crystal	symmetry	case	theory	remark	hole mass (harmonic mean over directions) [m_e]
Al2 Ba1 Hf1 O6	#44	-	revPBE	-	1.191
cubic BaTiO3	Pm-3m	+1% uniaxial strain along [001]	PBEsol+U	doubtful	1.066
TiGeSi2O8	Imm2	on the lattice of SnGeSi2O8	PBEsol	-	1.493
Hg3 Mg2 S1 Te4	#8	-	PBEsol+D3(BJ)	doubtful: the gap is so narrow that the bands may be inverted	0.087